With r2SCAN, we obtain for TaNb6Mo (space group Cmmm) a L* (CIELAB colour) of 80, a CIE 1976 a* coordinate of 1, a CIE b* of -1 and a C* (CIELAB color) of 1.

With r2SCAN, we obtain for ordered Ta0.5Nb0.5WB2 (space group Pmm2) a L* (CIELAB colour) of 77, a CIE 1976 a* coordinate of 0.00, a CIE b* of 5 and a C* (CIELAB color) of 5.

With r2SCAN, we obtain for MoRh2Ir intermetallic (space group Amm2) a L* (CIELAB colour) of 85, a CIE 1976 a* coordinate of 1, a CIE b* of -2 and a C* (CIELAB color) of 2.

Calculations on ScPd12In3 intermetallic (space group P4/mmm) with r2SCAN yield a L* (CIELAB colour) of 85, a CIE 1976 a* coordinate of -5, a CIE b* of 6 and a C* (CIELAB color) of 8.

With r2SCAN, we obtain for Y4Mg3Pd (space group P4/mmm) a L* (CIELAB colour) of 76, a CIE 1976 a* coordinate of 2, a CIE b* of 1 and a C* (CIELAB color) of 2.

With r2SCAN, we obtain for PtAuZn2 intermetallic (space group I4/mmm) a L* (CIELAB colour) of 80, a CIE 1976 a* coordinate of 7, a CIE b* of 13 and a C* (CIELAB color) of 15.

With r2SCAN, we obtain for titanium vanadium nitride (TiVN) (space group P21/c) a L* (CIELAB colour) of 79, a CIE 1976 a* coordinate of -1, a CIE b* of 1 and a C* (CIELAB color) of 2.

With r2SCAN, we obtain for yttrium iron copper carbide (Y2FeCuC) (space group P4/mmm) a L* (CIELAB colour) of 74, a CIE 1976 a* coordinate of -2, a CIE b* of 2 and a C* (CIELAB color) of 3.